Simulation summary

BiSb3Te6 (Pm) was studied in rev-vdW-DF2, where its heat of formation equals -0.14 eV atom⁻¹.

AgTaS₃ (No. 63) was studied in MS-PBEl (remark: doubtful: it includes the strain energy of another functional's geometry), where its heat of formation equals -0.57 eV atom⁻¹.

Zr₂PtNi (No. 31) was studied in r²SCAN, where its heat of formation equals -0.82 eV atom⁻¹.

Within PET-OMAD-S (machine-learned potential), Sn₂GeC (No. 12) is found to have a heat of formation of 0.51 eV atom⁻¹.

Within HSE06, Zr2TiPt2NiGe3 (Imm2) is found to have a heat of formation of -1.02 eV atom⁻¹.

Zr₄Cu₃ (No. 139) was studied in r²SCAN, where its heat of formation equals -0.13 eV atom⁻¹.

InGaSe₂ (No. 25) was studied in MACE-MPA-0+D3(BJ) (machine-learned potential), where its heat of formation equals -0.53 eV atom⁻¹.

Mg₃YSc₃ (No. 176) was studied in PBEsol, where its heat of formation equals 0.01 eV atom⁻¹.

Sr₄CaBi₂O₂ (No. 123) was studied in r²SCAN, where its heat of formation equals -1.98 eV atom⁻¹.

CsKSiF2Br2Cl2 (F222) was studied in r²SCAN, where its heat of formation equals -2.19 eV atom⁻¹.

Within r²SCAN, Cs₄Na₄Tl₄BiSb₃ (No. 160) is found to have a heat of formation of -0.42 eV atom⁻¹.

Within PET-OMat-S (machine-learned potential), Cd₃Zn₃TeS₃Se₂ (No. 8) is found to have a heat of formation of -0.64 eV atom⁻¹.